Calculated properties

compound; space group; system; theory; remark; isotropic component of the ¹⁷⁷Hf hyperfine tensor [MHz]; dipolar ¹⁷⁷Hf hyperfine coupling constant T (A∥ = a_iso + 2T) [MHz]
monoclinic HfO2; P21/c; interstitial Ni, charge +1, spin 1/2, about Ci symmetry, nucleus: Hf with 7 O at 2.03 to 2.28 Å, 4.72 Å from the atom with the most spin, mean of 2 alike; r²SCAN on HSE06 geometries; "hardly checked against measurements for such a metal; the isotropic part lacks core polarization"; -1.47; -0.01